| Crystal | Symmetry | System | Method | Remark | Result | expt. |
|---|---|---|---|---|---|---|
| SrZnF4 | Cmc21 | on the lattice of BaZnF4 | r2SCAN+rVV10 | doubtful | hole effective mass mh* harmonically averaged over directions 2.442 m₀ | - |
| RbCa4AsO3 | P-6m2 | - | PBE | - | computed minimum direct band gap 1.733 eV | - |
| Cs2Cd2Sb2SeS5 | Cm | - | PET-MAD-S 1.6 (machine-learned potential) | - | ΔHf -0.80 eV per atom | - |
| In3Ga4AlAs8 | Pm | -2% biaxial strain in the (001) plane | PBE | - | a 5.775 Å; cell parameter along the b axis 4.093 Å; lattice parameter c 17.02 Å; density 5.159 g cm⁻³; mean nearest-neighbour (NN) spacing 2.513 Å; shortest bond length from In to its first coordination sphere 2.601 Å | - |
| ordered In0.5Al0.5P0.5Sb0.5 | R3m | - | revPBE+D3(BJ) | - | V/N 21.1 Å³/atom | - |
| α-WO3 | P4/ncc | - | PBE | - | ΔHf -2.16 eV per atom | WO3 (monoclinic, P21/c): formation enthalpy -842.7 kJ/mol (298 K) |
| cubic GeS | Fm-3m | - | LDA | doubtful: it includes the strain energy of another functional's geometry | relative energy E_rel (reference: Pnma structure) 16.98 meV atom⁻¹ | - |
| KBiHf2O6 | Pmm2 | at 7.5 GPa | HSE06@PBE | - | computed minimum direct band gap 5.240 eV | - |
| smithsonite (ZnCO3) | R-3c | -3.6% uniaxial strain along [0001] | PBEsol | - | E_strained − E_unstrained 5.046 meV atom⁻¹; uniaxial normal stress (compression negative) -4.460 GPa | - |
| Ni3Cu3Sn2 | R-3m | at 8 GPa | PBE | - | N(E) within ~0.2 eV of EF 0.406 states/eV per atom | - |
| Mg2Zn3CdO6 | Cm | - | PBEsol | - | a 12.05 Å; cell parameter along the b axis 3.302 Å; lattice parameter c 7.808 Å; density 5.007 g cm⁻³; mean nearest-neighbour (NN) spacing 1.987 Å; lattice parameter β (conventional cell) 104.6 degrees | - |
| In2AlGaO6 | R3 | +0.8% biaxial strain in the (0001) plane | PBE+D3 | - | computed minimum direct band gap 2.264 eV | - |